DFT results

Crystal & System & Theory & Remark & Result \\
\hline
bare W(110) & reaction MoO2Br2 → MoO2Br* + Br* at a full inhibitor layer of (dimethylamino)trimethylsilane (bound by SiMe3(NMe2) → SiC5H14N* + ½ H2; 2.0 per nm²), 1.48 nm² cell & r²SCAN+rVV10 & not checked against measurements & reaction energy with the products still adsorbed, referenced to the separated reactants -4.37 eV \\
bare TiN(100) & reaction RuO4 → RuO3* + O* at a full inhibitor layer of 1-octanethiol (bound by OctSH → C8H17S* + ½ H2; 5.6 per nm²), less one molecule per cell,, 1.78 nm² cell & rev-vdW-DF2//r²SCAN+rVV10 & not checked against measurements; from a constrained structure, not a true saddle; the reference layer relaxed to a lower form & saddle-point energy relative to the isolated reactants -3.61 eV; surface reaction barrier starting from the adsorbed state 1.15 eV; ΔE‡ shift of the TS level by the inhibitor (inhibited − uninhibited, best site on each) 2.01 eV \\
bare Ru(0001) surface & tetrakis(dimethylamido)hafnium adsorbed on a full inhibitor layer of butylsilane (bound by SiH3(nBu) → SiC4H10* + H2; 6.3 per nm²), less one molecule per cell,, surface cell area 1.57 nm² & optB88-vdW//r²SCAN+rVV10 & not checked against measurements; the reference layer relaxed to a lower form & molecular E_ads, negative for exothermic adsorption -0.84 eV \\
F-terminated amorphous SiO2 (4.1 F nm⁻²) & reaction Ru(PhEt)(Et-chd) → Ru(PhEt)* + Et-chd (Ru(PhEt)(Et-chd) = (1-ethyl-1,4-cyclohexadiene)(ethylbenzene)ruthenium), surface cell area 1.45 nm² & r²SCAN+rVV10 & this method missed its lab check on barriers; a higher saddle may lie on the way; a lower path may exist; a structure isn't fully relaxed; an unconfirmed saddle; one patch of a glass that a learned potential made; the slab has a lower form & saddle-point energy relative to the isolated reactants 1.19 eV \\
amorphous HfO2 with 6.7×10¹⁴ OH/cm² & (cyclopentadienyl)trimethoxohafnium adsorbed on a full inhibitor layer of acetic acid (bound by AcOH + OH* → C2H3O2* + H2O; 6.7 per nm²), less one molecule per cell,, surface cell area 1.19 nm² & optB88-vdW//r²SCAN+rVV10 & not checked against measurements; includes a rearrangement of the surface; one patch of a glass that a learned potential made & molecular E_ads, negative for exothermic adsorption -0.97 eV \\
amorphous MoO3 with 4.1 OH per nm² (a model of molybdenum's native oxide) & reaction [C2H3O2]* + MoO2Cl2 → Cl* + [C2H3O2]MoO2Cl* at a full inhibitor layer of acetic acid (bound by AcOH + OH* → C2H3O2* + H2O; 4.1 per nm²), less one molecule per cell,, 1.46 nm² cell, gas at 10 Pa & transition-state theory on optB88-vdW//r²SCAN+rVV10 & not checked against measurements; a structure isn't fully relaxed; from a constrained structure, not a true saddle; one patch of a glass that a learned potential made; the reference layer relaxed to a lower form; with estimated vibrations & decadic logarithm of the rate coefficient in s⁻¹ for reaction out of the adsorbed state at 400 °C 8.8 \\
bare Cu(111) surface & reaction [C2H3O2]* + HfCp2Me2 → Me* + [C2H3O2]Hf(C5H5)2Me* (HfCp2Me2 = bis(cyclopentadienyl)dimethylhafnium) at a full inhibitor layer of acetic acid (bound by AcOH → C2H3O2* + ½ H2; 6.7 per nm²), less one molecule per cell,, 1.48 nm² surface unit cell, gas-phase pressure of 10 Pa & transition-state theory on r²SCAN+rVV10 & not checked against measurements; from a constrained structure, not a true saddle; with estimated vibrations & Arrhenius activation energy at 250 °C, relative to the adsorbed state 0.46 eV; log10 of the prefactor of the reaction from the adsorbed state in s⁻¹ at 250 °C 12.0; decadic logarithm of the rate coefficient in s⁻¹ for reaction out of the adsorbed state at 250 °C 7.6; log10 of the back-reaction rate constant in s⁻¹ at 250 °C -0.9; log10(forward TOF / s⁻¹) at 250 °C, without the back reaction -1.5 \\
amorphous Al2O3 with 7.2×10¹⁴ OH/cm² & trimethylindium adsorbed on a full inhibitor layer of aniline (bound by aniline + OH* → C6H6N* + H2O; 4.5 per nm²), surface cell area 1.11 nm² & r²SCAN+rVV10 & one patch of a glass that a learned potential made; the slab has a lower form & smallest separation between an In atom of the molecule and an C atom of an inhibitor 3.00 Å; vertical distance of the precursor's In above the undisturbed layer's highest heavy atom 2.4 Å; net molecular charge in the adsorbed state (Bader partitioning) -0.03 e \\